DFT results

According to LAK on r2SCAN geometries, an O atom (bonded to 2 Ga and 1 Zn at 1.87 to 1.97 Å) in amorphous InGaZnO4 of low density (5.24 g/cm³) (defect-free, quenched sample 1) (remark: such values missed their lab check; a learned potential made the glass) has a quadrupole coupling C_Q of ¹⁷O of 3.58 MHz.